Simulation summary

* MnZnSe2 [P3m1], -2.4% biaxial strain in the (11-20) plane: PBEsol a-axis lattice constant 3.999 Å, lattice constant c 6.482 Å, mass density 5.018 g/cm3, average nearest-neighbor distance ⟨dNN⟩ 2.440 Å, shortest bond length from Se to its first coordination sphere 2.422 Å, distance from Se to its farthest first-shell neighbor 2.486 Å; vs expt.: unstrained Zn0.5Mn0.5Se (alloy, wurtzite, P63mc): density 4.7869 g/cm³ (X-ray density, X-ray diffraction)